Simulation summary

r2SCAN predicts that zircon-type LuO4V has an absolute value of the nuclear quadrupole coupling constant of vanadium of 4.59 MHz, a highest nuclear quadrupole resonance frequency of vanadium of 0.984 MHz, a V_zz at the O nucleus of 2.00 ×10²¹ V/m², an EFG asymmetry parameter η at the O site of 0.93, an absolute value of the nuclear quadrupole coupling constant of oxygen of 1.24 MHz and a highest nuclear quadrupole resonance frequency of oxygen of 0.331 MHz.